methylated a-SiO2 representing SiOCH, with surface densities of 2.8 nm⁻² for Si-CH3 and 1.4 nm⁻² for OH, reaction O-H* + Ru(EtCp)2 → O-Ru(EtCp)* + EtCpH (Ru(EtCp)2 = bis(ethylcyclopentadienyl)ruthenium) at a full inhibitor layer of butanoic acid (bound by nPrCOOH + OH* → C4H7O2* + H2O; 0.7 per nm²), cell footprint 1.45 nm², gas pressure set to 10 Pa; transition-state theory on optB88-vdW//r2SCAN+rVV10 (remark: not checked against measurements; one patch of a glass that a learned potential made; the slab may have a lower form; with estimated vibrations); log10 of the net rate per site in s⁻¹ at 150 °C, ignoring competing reactions -21.1; log10 of the net rate per site in s⁻¹ at 250 °C, ignoring competing reactions -16.2; log10 of the net rate per site in s⁻¹ at 350 °C, ignoring competing reactions -13.0
pristine Ru(0001), reaction Ru(EtCp)(NC4H4) → C11H12NRu* + H* (by C-H scission; Ru(EtCp)(NC4H4) = (ethylcyclopentadienyl)(pyrrolyl)ruthenium) at a full inhibitor layer of butanethiol (bound by BuSH → C4H9S* + ½ H2; 5.7 per nm²), less one molecule per cell,, cell footprint 1.57 nm², gas pressure set to 10 Pa; transition-state theory on r2SCAN+rVV10 (remark: not checked against measurements; an unconfirmed saddle; assumes that the H is carried off; with estimated vibrations); log10 of the net rate per site in s⁻¹ at 150 °C, ignoring competing reactions -6.9; log10 of the net rate per site in s⁻¹ at 250 °C, ignoring competing reactions -5.9; log10 of the net rate per site in s⁻¹ at 350 °C, ignoring competing reactions -5.1
pristine Mo(110), reaction MoCl5 → MoCl4* + Cl* at a full inhibitor layer of diethyl disulfide (bound by Et2S2 → 2 C2H5S*; 2.6 per nm²), less one molecule per cell,, cell footprint 1.54 nm², gas pressure set to 10 Pa; transition-state theory on rev-vdW-DF2//r2SCAN+rVV10 (remark: not checked against measurements; an unconfirmed saddle; the inhibitors move aside, over an unknown barrier; the product can fall back, so it assumes a further step that takes 1 s; with estimated vibrations); log10 of the net rate per site in s⁻¹ at 250 °C, ignoring competing reactions 1.1; log10 of the net rate per site in s⁻¹ at 400 °C, ignoring competing reactions 0.8; log10 of the net rate per site in s⁻¹ at 550 °C, ignoring competing reactions 0.7
amorphous Si3N4 surface with 4.3 NH2 nm⁻² and 4.3 NH nm⁻², reaction benzotriazole → C6H4N3* + H* (by N-H scission, opening one of the surface's Si-N bonds), cell footprint 1.16 nm², gas pressure set to 10 Pa; transition-state theory on optB88-vdW//r2SCAN+rVV10 (remark: r2SCAN+rVV10 missed its lab check on sticking probabilities; its edge-sharing tetrahedra may be unusually reactive; one patch of a glass that a learned potential made; the product can fall back, so it assumes a further step that takes 1 s; the slab has a lower form; with estimated vibrations); log10 of the net rate per site in s⁻¹ at 150 °C, ignoring competing reactions -3.6; log10 of the net rate per site in s⁻¹ at 250 °C, ignoring competing reactions -5.1; log10 of the net rate per site in s⁻¹ at 350 °C, ignoring competing reactions -6.4; log10 of the net rate per site in s⁻¹ at 450 °C, ignoring competing reactions -7.4
pristine W(110), reaction HfCl4 → HfCl3* + Cl* at a full inhibitor layer of iodoethane (bound by EtI → C2H4* + I* + ½ H2; 2.7 per nm²), less one molecule per cell,, cell footprint 1.48 nm², gas pressure set to 10 Pa; transition-state theory on r2SCAN+rVV10 (remark: not checked against measurements; a lower path may exist; from a constrained structure, not a true saddle; the inhibitors move aside, over an unknown barrier; the reference layer relaxed to a lower form; the top may be a constrained point on the way into the layer; with estimated vibrations); log10 of the net rate per site in s⁻¹ at 150 °C, ignoring competing reactions -2.8; log10 of the net rate per site in s⁻¹ at 250 °C, ignoring competing reactions 0.3; log10 of the net rate per site in s⁻¹ at 350 °C, ignoring competing reactions 1.9
a-Ta2O5 (4.7 OH/nm²), reaction MoF6 → MoF5* + F* (with one of the surface's O pulled off it and onto the Mo in the product's settled form), cell footprint 1.27 nm², gas pressure set to 10 Pa; transition-state theory on r2SCAN+rVV10 (remark: this method missed its lab check on sticking probabilities; includes a surface proton's move; one patch of a glass that a learned potential made; the product can fall back, so it assumes a further step that takes 1 s; the slab has a lower form; with estimated vibrations); log10 of the net rate per site in s⁻¹ at 150 °C, ignoring competing reactions 1.9; log10 of the net rate per site in s⁻¹ at 250 °C, ignoring competing reactions 1.5; log10 of the net rate per site in s⁻¹ at 350 °C, ignoring competing reactions 0.0; log10 of the net rate per site in s⁻¹ at 450 °C, ignoring competing reactions -1.9
pristine Cu(111), reaction [C6H6N]* + RuCp2 → C5H5* + [C6H6N]Ru(C5H5) (RuCp2 = bis(cyclopentadienyl)ruthenium) at a full inhibitor layer of aniline (bound by aniline → C6H6N* + ½ H2; 5.4 per nm²), less one molecule per cell,, cell footprint 1.48 nm², gas pressure set to 10 Pa; transition-state theory on rev-vdW-DF2//r2SCAN+rVV10 (remark: not checked against measurements; a higher saddle may lie on the way; a lower path may exist; an inhibitor lifts off the surface, over an unknown barrier; from a constrained structure, not a true saddle; with estimated vibrations); log10 of the net rate per site in s⁻¹ at 150 °C, ignoring competing reactions -42.9; log10 of the net rate per site in s⁻¹ at 250 °C, ignoring competing reactions -34.7; log10 of the net rate per site in s⁻¹ at 350 °C, ignoring competing reactions -29.0
clean TiN (100) facet, reaction Ru(tmm)(CO)3 → Ru(tmm)(CO)2* + CO* (Ru(tmm)(CO)3 = tricarbonyl(trimethylenemethane)ruthenium) at a full inhibitor layer of ethanol (bound by EtOH → C2H5O* + ½ H2; 6.7 per nm²), less one molecule per cell,, cell footprint 1.78 nm², gas pressure set to 10 Pa; transition-state theory on r2SCAN+rVV10 (remark: not checked against measurements; the product can fall back, so it assumes a further step that takes 1 s; with estimated vibrations); log10 of the net rate per site in s⁻¹ at 150 °C, ignoring competing reactions -23.0; log10 of the net rate per site in s⁻¹ at 250 °C, ignoring competing reactions -21.2; log10 of the net rate per site in s⁻¹ at 350 °C, ignoring competing reactions -20.0
bare Co(0001), reaction Mo(C6H6)2 → Mo(C6H6)* + C6H6*, 0.84 nm² cell, gas at 10 Pa; transition-state theory on optB88-vdW//r2SCAN+rVV10 (remark: r2SCAN+rVV10 missed its lab check on sticking probabilities; a higher saddle may lie on the way; a structure isn't fully relaxed; crowded by its periodic images; the adsorbed molecule has a nearly broken bond; the saddle covers only part of the step; with estimated vibrations); log10 of the net rate per site in s⁻¹ at 150 °C, ignoring competing reactions 1.7; log10 of the net rate per site in s⁻¹ at 250 °C, ignoring competing reactions 3.6; log10 of the net rate per site in s⁻¹ at 350 °C, ignoring competing reactions 3.8; log10 of the net rate per site in s⁻¹ at 450 °C, ignoring competing reactions 3.4
amorphous Al2O3 with 7.2 OH per nm², reaction [C11H19O2]* + Mo(CO)6 → [C11H19O2]Mo(CO)5* + CO at a full inhibitor layer of 2,2,6,6-tetramethyl-3,5-heptanedione (enol) (bound by Hthd + OH* → C11H19O2* + H2O; 1.8 per nm²), less one molecule per cell,, 1.11 nm² cell, gas at 10 Pa; transition-state theory on optB88-vdW//r2SCAN+rVV10 (remark: not checked against measurements; one patch of a glass that a learned potential made; the slab has a lower form; with estimated vibrations); log10 of the net rate per site in s⁻¹ at 150 °C, ignoring competing reactions -12.7; log10 of the net rate per site in s⁻¹ at 250 °C, ignoring competing reactions -10.4; log10 of the net rate per site in s⁻¹ at 350 °C, ignoring competing reactions -8.9
bare amorphous HfO2, reaction [C2H6N]* + MoO2Cl2 → Cl* + [C2H6N]MoO2Cl at a full inhibitor layer of (dimethylamino)trimethylsilane (bound by SiMe3(NMe2) → SiC3H9* + C2H6N*; 0.8 per nm²), 1.19 nm² cell, gas at 10 Pa; transition-state theory on r2SCAN+rVV10 (remark: not checked against measurements; from a constrained structure, not a true saddle; in the adsorbed product the ligand only bridges to the surface; one patch of a glass that a learned potential made; with estimated vibrations); log10 of the net rate per site in s⁻¹ at 250 °C, ignoring competing reactions 1.3; log10 of the net rate per site in s⁻¹ at 400 °C, ignoring competing reactions 2.1; log10 of the net rate per site in s⁻¹ at 550 °C, ignoring competing reactions 1.8
hydroxylated wurtzite ZnO(0001), with 5.6 bridging OH per nm², reaction OH* + aniline → NHPh* + H2O, 1.08 nm² cell, gas at 10 Pa; transition-state theory on r2SCAN+rVV10 (remark: this method missed its lab check on sticking probabilities; includes a rearrangement of the surface; no saddle was found; the polar slab has an unscreened field); log10 of the net rate per site in s⁻¹ at 150 °C, ignoring competing reactions 1.5; log10 of the net rate per site in s⁻¹ at 250 °C, ignoring competing reactions 4.1; log10 of the net rate per site in s⁻¹ at 350 °C, ignoring competing reactions 4.3; log10 of the net rate per site in s⁻¹ at 450 °C, ignoring competing reactions 4.2
a-MoO3 surface (4.1 OH nm⁻²) representing the native oxide of molybdenum, reaction O-H* + MoO2(acac)2 → O-MoO(OH)(acac)2* (MoO2(acac)2 = bis(acetylacetonato)dioxomolybdenum), cell footprint 1.46 nm², gas pressure set to 10 Pa; transition-state theory on rev-vdW-DF2//r2SCAN+rVV10 (remark: this method missed its lab check on sticking probabilities; an upper limit; from a constrained structure, not a true saddle; one patch of a glass that a learned potential made; the product can fall back, so it assumes a further step that takes 1 s; with estimated vibrations); log10 of the net rate per site in s⁻¹ at 150 °C, ignoring competing reactions -14.5; log10 of the net rate per site in s⁻¹ at 250 °C, ignoring competing reactions -13.0; log10 of the net rate per site in s⁻¹ at 350 °C, ignoring competing reactions -13.7; log10 of the net rate per site in s⁻¹ at 450 °C, ignoring competing reactions -14.1